First-principles data

| Compound | Symmetry | Method | Bulk modulus K [GPa] |
|---|---|---|---|
| Mo₃Ti | Pm-3n | r2SCAN meta-GGA | 225 |